First-principles data

PtPdCuSn [I-4m2, No. 119] by HSEsol → density of states N(E) averaged over approximately E_F ± 0.2 eV 0.248 states/eV per atom, Fermi-surface average of v_F 10.56 10⁵ m/s
dicalcium cuprate [Immm, No. 71], -2% uniaxial strain along [100] by optB88-vdW → density of states N(E) averaged over approximately E_F ± 0.2 eV 0.120 states/eV per atom
CoNi2 [I4/mmm], -0.5% biaxial strain in the (001) plane by optB88-vdW → density of states N(E) averaged over approximately E_F ± 0.2 eV 1.028 states/eV per atom, Fermi-surface average of v_F 3.297 10⁵ m/s, spin polarisation in the vicinity of the Fermi level -70.34 %, max. atomic spin moment m_s 1.689 μ_B, strain energy E_s 0.494 meV atom⁻¹, average in-plane normal stress (+ tensile, − compressive) -1.485 GPa
Rh2CuAl3 [P3m1] by r2SCAN meta-GGA → density of states N(E) averaged over approximately E_F ± 0.2 eV 0.506 states/eV per atom, isotropically averaged Drude plasma energy 4.578 eV, free-carrier plasma energy in the ab plane 5.280 eV, ω_p ∥ c 2.667 eV, (ρλ)_avg over directions 12.06 10⁻¹⁶ Ω m², ρλ figure of merit for basal-plane transport 9.331 10⁻¹⁶ Ω m²
ScZrNi₄Al₂ [P-6m2, No. 187] by BLYP → density of states N(E) averaged over approximately E_F ± 0.2 eV 0.756 states/eV per atom
Ti₃Cu [Pm-3n, No. 223] by N12 → density of states N(E) averaged over approximately E_F ± 0.2 eV 1.383 states/eV per atom, Hill shear modulus 46.95 GPa, polycrystalline Young's modulus (Hill) 124.7 GPa, elastic stiffness coefficient c11 205.8 GPa, elastic stiffness coefficient c12 77.87 GPa, elastic stiffness coefficient c44 38.10 GPa
CaGa₃Ge [Cm, No. 8] by vdW-DF-cx → density of states N(E) averaged over approximately E_F ± 0.2 eV 0.284 states/eV per atom
BaAu2Ni [R-3m] by HSE06 hybrid DFT → density of states N(E) averaged over approximately E_F ± 0.2 eV 0.444 states/eV per atom, Fermi-surface average of v_F 6.380 10⁵ m/s
HfHgTe₂ [R-3m, No. 166] by r2SCAN meta-GGA → density of states N(E) averaged over approximately E_F ± 0.2 eV 0.126 states/eV per atom
ScPdCdZn [F-43m, No. 216], on the lattice of ScPdAuZn by DFT-LDA → density of states N(E) averaged over approximately E_F ± 0.2 eV 0.565 states/eV per atom, Fermi-surface average of v_F 5.498 10⁵ m/s
Rh₂AgIn [P4/mmm, No. 123], on the lattice of Rh2ZnIn by r2SCAN meta-GGA → density of states N(E) averaged over approximately E_F ± 0.2 eV 0.839 states/eV per atom, Fermi-surface average of v_F 3.873 10⁵ m/s
WRh₄Al₃ [P4/mmm, No. 123] by GGA-PBEsol → density of states N(E) averaged over approximately E_F ± 0.2 eV 0.335 states/eV per atom, Hill shear modulus 129.5 GPa, polycrystalline Young's modulus (Hill) 328.9 GPa, elastic stiffness coefficient c11 422.8 GPa, elastic stiffness coefficient c12 128.9 GPa, elastic stiffness coefficient c13 174.4 GPa
Ti4V [I4/m] by HSE03 → density of states N(E) averaged over approximately E_F ± 0.2 eV 1.304 states/eV per atom
Mo₆RuNi [Pm-3, No. 200] by rev-vdW-DF2 → density of states N(E) averaged over approximately E_F ± 0.2 eV 1.260 states/eV per atom
SrCaAuAg [Amm2] by v2-sregTM → density of states N(E) averaged over approximately E_F ± 0.2 eV 0.607 states/eV per atom, Fermi-surface average of v_F 4.842 10⁵ m/s
ZrNbAs [I4/mmm, No. 139], +1.6% biaxial strain in the (001) plane by TM → density of states N(E) averaged over approximately E_F ± 0.2 eV 0.521 states/eV per atom, strain energy E_s 8.493 meV atom⁻¹, average in-plane normal stress (+ tensile, − compressive) 4.800 GPa